Computed values

Calculations on cubic bismuth iron aluminum oxide Bi2FeAlO6 in Fm-3m with PET-OMat-S (machine-learned potential) (remark: without LO-TO splitting) yield a highest Γ-point phonon frequency of 768 cm⁻¹. With MACE-MPA-0 (machine-learned potential), we obtain for Cu3Au-type Pt3Sn (remark: without LO-TO splitting) a highest Γ-point phonon frequency of 160 cm⁻¹.